DFT results

Within DFT (r2SCAN), PdB (No. 1) is found to have a density ρ of 8.56 g/cc, a decomposition energy (negative if stable) of 67 meV/atom, an E_coh of 5.29 eV per atom and a DOS at the Fermi level of 0.22 per eV per atom. Within DFT (r2SCAN), Hf2Co3Al (No. 164) is found to have a density ρ of 10.80 g/cc, a decomposition energy (negative if stable) of 19 meV/atom, an E_coh of 5.57 eV per atom and a DOS at the Fermi level of 0.29 per eV per atom. Within DFT (r2SCAN), KSb (P21/c) is found to have a total magnetic moment per atom of 0.0 μ_B/atom. Within DFT (r2SCAN), ScTi2Nb5S12 (No. 150) is found to have an atomic volume of 18 Å3/atom. Ba2Sr(BO3)2 (No. 12) was studied in DFT (r2SCAN), where its total magnetic moment per atom equals 0.0 μ_B/atom. Ni2Pd3 (P4/nmm) was studied in DFT (PBEsol), where its ΔEf equals 0.0 eV per atom. Within r2SCAN+DMFT at 600 K with a fixed double counting, paramagnetic, Co4Rh5Pt (No. 38) (double counting: fixed, bands: r2scan, kelvin: 600) is found to have a gap in the paramagnetic DMFT spectral function of 0.0 eV, a maximum persistent local magnetic moment along one axis in the paramagnetic state (DMFT) of 0.90 μ_B and a largest unscreened (instantaneous) local moment along one axis within DMFT of 1.68 μ_B. Sr3Al2O6 (I4/mmm) was studied in DFT (r2SCAN), where its atomic volume equals 13 Å3/atom. BaCl2 (barium chloride) (No. 166) was studied in DFT (r2SCAN), where its high-frequency dielectric constant ε∞ (r2SCAN) equals 2.36. Within r2SCAN+rVV10, Sc2SnSe5 (C2/m) is found to have a ΔEf of -1.3 eV per atom. Within DFT (r2SCAN), Ruddlesden-Popper SrLa2Al2O7 is found to have a total magnetic moment per atom of 0.0 μ_B/atom. LaHfSbO6 (No. 33) was studied in r2SCAN+rVV10, where its atomic volume equals 13 Å3/atom. Cr5S8 (No. 12) was studied in DFT (r2SCAN) (remark: the magnetic order is undecided), where its total magnetic moment per atom equals 0.6 μ_B/atom. Ca3Zr2O4 (No. 164) was studied in DFT (r2SCAN), where its atomic volume equals 14 Å3/atom. Within r2SCAN+rVV10, Bi2O2(SO4) (No. 15) is found to have a ΔEf of -1.6 eV per atom. Pm3Sc3Tl2C2 (No. 166) was studied in DFT (r2SCAN), where its ΔEf equals -0.5 eV per atom.